DFT results

We ran ωB97M-V//ωB97X-D3(BJ) on gaseous Ru(allyl)I(CO)⁺ (cation of: (allyl)(carbonyl)iodoruthenium) and found that its GS spin multiplicity is 2.

We ran rev-vdW-DF2//r2SCAN+rVV10 on the reaction C6H5S* + H2 → PhSH + H* at a full inhibitor layer of benzenethiol (bound by PhSH + OH* → C6H5S* + H2O; 2.7 per nm²) on amorphous Al2O3 with 7.2 OH per 100 Å² of surface (1.11 nm² of surface per supercell) (remark: r2SCAN+rVV10 missed its lab check on layers' densities and losses; a higher saddle may lie on the way; includes a surface proton's move; one patch of a glass that a learned potential made; other bonds change too; the reference surface relaxed to a lower form; the slab has a lower form) and found that its activation energy Ea referenced to the adsorbed state is 1.36 eV.

We ran r2SCAN+rVV10 on MoF6 adsorbed on TiN(111), with a full layer of O in the places of the next N (coverage 1.08 per nm², intact) (remark: an idealized termination; a bond of the surface opens) and found that its surface distortion energy is 2.78 eV, its adsorbate deformation energy is 1.57 eV, its interaction energy (E_int) of the distorted fragments, adsorbate and surface is -6.00 eV and its nonlocal dispersion contribution to the adsorption energy is -0.20 eV.

When a CHCHCHCC adsorbate on Al-terminated RuAl(100) bearing 5.6 Cl atoms nm⁻² (slab area 1.07 × 10⁻¹⁴ cm² per cell) is calculated with rev-vdW-DF2 (remark: this method missed its lab check on clean surfaces; the surface itself rearranges; the search may have missed a lower arrangement of the layer), the E_form using CH4 gas and H2 gas as references is 6.81 eV and the shift in adsorption energy vs. the clean surface (positive if weaker) is -0.04 eV.

We ran r2SCAN meta-GGA on an Cu atom inserted into amorphous Sc2O3 (q = -1 e, Fermi level in mid-gap, arithmetic mean over the global-minimum sites of the cells) (remark: not checked against measurements; a learned potential made the glass) and found that its dissolution energy relative to bulk Cu is 3.42 eV and its solution energy relative to a free copper atom is -0.48 eV.

When the gas-phase reaction SiH3(OMe) → SiH3 + OMe is calculated with a collision-limit estimate on ωB97M-V//PBE0-D3(BJ) (remark: not checked against measurements), the maximum possible log10 k∞ at 200 °C, k∞ in s⁻¹ is -32.3, the maximum possible log10 k∞ at 300 °C, k∞ in s⁻¹ is -23.5 and the maximum possible log10 k∞ at 400 °C, k∞ in s⁻¹ is -17.3.

When rearranged CHF2O⁺ → COF2⁺ + H (gas phase) (parent molecule: difluoromethoxy radical) is calculated with ωB97M-V//ωB97X-D3(BJ) (remark: not checked against measurements), the energy of dissociation at 0 K is 5.71 eV.

When a Ga atom (neighbours O at 1.81, 1.85 and 1.88 Å; nearest metal Ga at 2.99 Å; 1.68 Å from the defect) with the most spin in its sphere at an O vacancy (charge +1; the missing O was bonded to 1 In and 2 Ga; nearest metals Ga at 1.6 Å, Ga at 1.7 Å, In at 2.6 Å, Ga at 3.3 Å and In at 3.7 Å) in amorphous In-Ga mixed oxide with a molar In-to-Ga ratio of 1:5 is calculated with LAK on r2SCAN geometries (remark: a learned potential made the glass; this form is never the stable one in HSE06), the Ns↑ − Ns↓ in the atom's PAW sphere is 0.097 electrons, the l = 1 projected spin population in the atom's PAW augmentation sphere is 0.108 electrons and the d-projected spin population within the atomic PAW sphere is 0.004 electrons.